formula	space group	case	theory	remark	computed bandgap [eV]	expt.
Li2MgNi3H9	P-3m1	+3% biaxial strain in the (0001) plane, other dimensions held	TM	-	0.00	-
Te2SeSO8	Cm	-	HSE06 hybrid DFT	-	4.22	-
rutile iridium oxide	-	under +1.12% shear between [100] and [001]	r2SCAN meta-GGA	-	0.00	unstrained IrO2 (rutile, P42/mnm): band gap 0 eV (metallic, no gap)
Ba4Co	Pm-3m	-	DFT (PBEsol)	-	0.00	-
LaAg2Pb2	I4/mmm	-	r2SCAN meta-GGA	-	0.00	-
In2NBi	P4/nmm	-	MS0	-	0.00	-
AgZn2GaTe4	I-42m	-	N12	-	0.77	-
C6H8Cl6Cu2N4	P-1	-	HSE06+D3(BJ)	not the ground state	2.50	-
SnPbGe4Si10	Amm2	+1.5% biaxial strain in the (010) plane	r2SCAN meta-GGA	-	0.48	-
Pt2CuAl	P2/m	uniaxial strain ∥ [001]: +2%	TPSS	-	0.00	-
γ-tellurium dioxide	-	under +4.5% shear between [010] and [100]	r2SCAN meta-GGA	-	3.40	unstrained TeO2 (α, P41212): optical gap 3.75 eV
In3Ga2P2Bi3	R3m	on the lattice of In3Ga2P2Sb3	HSE06 hybrid DFT	-	0.00	-
C12H4F4Cl2Se2	P-1	uniaxial strain ∥ [010]: -1.5%	DSH	-	3.93	-
CuAu-ordered copper indium sulfide	P-4m2	biaxial ε_∥ = -1.6%, (001) plane	PBE0	-	1.31	unstrained CuInS2 (chalcopyrite, I-42d): band gap 1.5 eV
RhCo3Ni2Al6	I4/mmm	-	HISS	-	0.00	-
CrMnSe4	C2/m	-	HSE06 hybrid DFT	-	0.00	-
Rb3TcO4	I-42m	uniaxial strain ∥ [100]: +1%	HSE06 hybrid DFT	-	2.26	-
C5H10CdN4O4S2	P212121	at 6 gigapascals	DSH	-	6.55	-
KAgC2	P42/mmc	-	HSE12s	-	3.67	-
Li2Ba2BiSb	Imma	+2% biaxial strain in the (001) plane	GW (G0W0@r2SCAN)	-	0.91	-
TiNb3S8	P-3m1	biaxial ε_∥ = -1%, (0001) plane	HSE06+D3(BJ)	-	0.00	-
Sr2B2SiO7	P-421m	-	DFT (PBEsol)	-	5.11	-
SiZrGe2O8	P-42m	-	revTPSS	-	2.18	-
HfZr2Pt4Ge4	Immm	-	r2SCAN meta-GGA	-	0.00	-
CrTa4NbGe6	P2/m	-	r2SCAN+rVV10	-	0.00	-
SiSn	P-3m1	[11-20] axis strained by +2%, remaining dimensions unchanged	DFT (PBEsol)	doubtful	0.00	-
Cd5HgSTe5	Pmm2	-	DFT (PBEsol)	-	0.31	-
NiTa2Cl12	P-1	-	B1WC	-	3.12	-
HfTiTe4	P-1	-	HSE06+D3(BJ)	-	0.00	-
Ni3In2Bi	P6/mmm	-	rSCAN	-	0.00	-
ZnSbP	P3m1	-	HSE12	-	0.00	-
CaLaNi2Si4	Amm2	-	HSE12	-	0.00	-